Calculated properties

Compound & Case & Theory & Remark & Result \\
\hline
the reaction Ru(cymene)(tmm)* → Ru(CH2C(CH)CH2)(cymene)* + H* on Ru(0001) precovered with 7.5 CO per nm² & 1.59 nm² cell, cymene: p-cymene, tmm: trimethylenemethane & optB88-vdW//rev-vdW-DF2 & the same calculation in rev-vdW-DF2 missed its lab check on clean surfaces' barriers; a lower path may have been missed; any barrier to entering the layer is left out & apparent activation energy relative to the gas-phase reactant -1.44 eV \\
ferroelectric orthorhombic hafnium dioxide & $\mathrm{Sr_{Hf}}$–$\mathrm{C_{O}}$ complex, q = -2, 4-coordinate O site, point group C1 & RPBE at r²SCAN's lattice & - & C–O bond length at the defect 1.597 Å \\
bare Si(100) p(2×2) surface with tilted dimers & Si atom (in Cl2Si; bonded to 2 Cl, and to 2 Si of the surface) of the adsorbed product of the step SiCl3* → SiCl2* + Cl* (earlier: Si2Cl6 dissociates at its bond to SiCl3; SiCl3 = trichlorosilyl), coverage = 0.85/nm2 & PBEsol ΔSCF on r²SCAN+rVV10 geometries & its lab check passed, but had no case like this; the product may have lower forms & BE(Si 2p3/2) relative to E$_{vac}$ of the surface prior to adsorption (single-line experimental calibration) 106.12 eV; Si 2p3/2 core-level shift with respect to the substrate line 1.78 eV \\
elementary step C$_{2}$H$_{2}$(ads) → CHC(ads) + H(ads) on CsCl-structured RuSi(110) terminated by both Ru and Si, at SiCl precoverage of 9.3 nm⁻² & surface cell area 0.97 nm² & rev-vdW-DF2 & this method missed its lab check on clean surfaces' barriers; the layer has a lower arrangement that the search missed; the surface itself rearranges; the layer rearranges into a lower form than its reference; the top lies below the separated reactants or products & change in apparent activation energy relative to the clean surface, both measured from the gas phase 1.00 eV \\